We ran LAK on r2SCAN geometries on a Zn atom (neighbours O at 1.88, 1.91 and 1.95 Å; nearest metal Ga at 2.97 Å; 4.56 Å from the defect) at an O vacancy (charge +1; the missing O was bonded to 1 In, 2 Ga and 1 Zn; nearest metals Ga at 1.9 Å, Ga at 2.1 Å, In at 2.3 Å, Zn at 2.5 Å and Ga at 2.9 Å) in low-density amorphous structure of InGaZnO₄ at 4.75 grams per cubic centimetre (remark: a learned potential made the glass; this form is never the stable one in HSE06) and found that its local s spin magnetization inside the PAW sphere is 0.006 electrons, its atomic p spin population (PAW sphere) is 0.004 electrons and its d component of the site-projected spin magnetisation (PAW sphere) is 0.002 electrons.
When a Ga atom (neighbours O at 1.84, 1.87 and 1.92 Å; nearest metal Ga at 2.98 Å; 1.61 Å from the defect) with the most spin in its sphere at an O vacancy (charge +1; the missing O was bonded to 2 Ga and 1 Zn; nearest metals Ga at 1.6 Å, Zn at 2.0 Å, Ga at 2.5 Å, Ga at 2.8 Å and Ga at 3.2 Å) in amorphous Ga-Zn oxide (Ga:Zn = 5:1) is calculated with LAK on r2SCAN geometries (remark: a learned potential made the glass; this form is never the stable one in HSE06), the local s spin magnetization inside the PAW sphere is 0.155 electrons, the atomic p spin population (PAW sphere) is 0.123 electrons and the d component of the site-projected spin magnetisation (PAW sphere) is 0.001 electrons.